Computed values

non-crystalline InGaZnO$_4$ formed by cooling at 270 kelvin per picosecond, Ga atom (with a share of the trapped electrons; neighbours O at 1.83, 1.84 and 1.91 Å; nearest metal Ga at 2.45 Å; 1.44 Å from the defect) at an O vacancy (charge 0; the missing O was bonded to 1 In and 2 Ga; nearest metals Ga at 1.4 Å, Ga at 1.5 Å, In at 2.3 Å, In at 3.3 Å and In at 3.7 Å) / HSE06 ΔSCF on r2SCAN geometries (remark: not checked against measurements; a learned potential made the glass; includes a lasting rearrangement of the glass) / Ga 2p core-level binding energy shift relative to the Ga average in the defect-free film: -0.38 eV